Calculated properties

Crystal	System	Functional	Remark	Energy of the molecule beside the bond before it reacts (relative to the free gas and the empty glass) [eV]
OSG (SiCOH) with one methyl group per Si atom (modeled as Si22C22O33H66)	reaction Si-CH3 + H2S → Si-SH + CH4 of one molecule with one Si-CH3 bond, a single 1.85 Å bond, picked for its low product energy, between the attacked Si (bound to 2 O, 2 C) and the leaving C (bound to 3 H, 1 Si, angles to the bond 111°, 111°, 112°)	r2SCAN on r2SCAN+rVV10 geometries	not checked against measurements; the glass is a bond-switching model	0.05
Ta2O5 with an amorphous structure	reaction Ta-O + HCl → Ta-Cl + H-O of one molecule with one Ta-O bond, one bond selected for low E_TS, r = 1.89 Å, CN(attacked Ta) = 5 O, CN(leaving O) = 2 Ta, θ(Ta–O–Ta) = 160°	r2SCAN+rVV10	not checked against measurements; a learned potential made the glass; the search is unsure in glasses with a metal	0.04
GeSe with an amorphous structure	reaction Ge-Se + H2 → Ge-H + H-Se of one molecule with one Ge-Se bond, for a single 2.53 Å bond selected for its low transition-state energy, attacked Ge coordinated by 2 Se and 1 Ge, leaving Se by 2 Ge, Ge–Se–Ge angle 99°	r2SCAN+rVV10	not checked against measurements; a learned potential made the glass	0.01
GeO2 with an amorphous structure	reaction Ge-O + CH3OH → Ge-OCH3 + H-O of one molecule with one Ge-O bond, for one representative 1.74 Å Ge–O bond, attacked Ge coordinated by 4 O, leaving O by 2 Ge, Ge–O–Ge angle 126°	r2SCAN on r2SCAN+rVV10 geometries	not checked against measurements; a learned potential made the glass; other bonds change too	-0.21
HfO2 with an amorphous structure	reaction Hf-O + H2S → Hf-SH + H-O of one molecule with one Hf-O bond, one bond selected for low TS and product energies, r = 2.08 Å, CN(attacked Hf) = 6 O, CN(leaving O) = 3 Hf, angles to the bond at the leaving atom 106° and 147°	r2SCAN on r2SCAN+rVV10 geometries	not checked against measurements; a learned potential made the glass; other bonds change too; the search is unsure in glasses with a metal	0.82
borosilicate glass with an atomic ratio B:Si = 4:15 (modeled as Si30B8O72)	reaction B-O + HCl → B-Cl + H-O of one molecule with one B-O bond, at a representative 1.37 Å B–O bond, attacked B coordinated by 3 O, leaving O by 1 B and 1 Si, B–O–Si angle 131°	rev-vdW-DF2 on r2SCAN+rVV10 geometries	not checked against measurements; the glass is a bond-switching model	-0.12
porous OSG (SiCOH) network of composition Si27C18O45H54 with three Si atoms for every two methyl groups	reaction Si-CH3 + HBr → Si-Br + CH4 of one molecule with one Si-CH3 bond, a single 1.84 Å bond, picked for its low product energy, between the attacked Si (bound to 3 O, 1 C) and the leaving C (bound to 3 H, 1 Si, angles to the bond 110°, 111°, 111°)	rev-vdW-DF2 on r2SCAN+rVV10 geometries	not checked against measurements; the glass is a bond-switching model	-0.22
As2Se3 with an amorphous structure	reaction As-Se + HCl → As-Cl + H-Se of one molecule with one As-Se bond, one bond selected for low E_TS, r = 2.42 Å, CN(attacked As) = 3 Se, CN(leaving Se) = 2 As, θ(As–Se–As) = 105°	r2SCAN on r2SCAN+rVV10 geometries	not checked against measurements; a learned potential made the glass	-0.08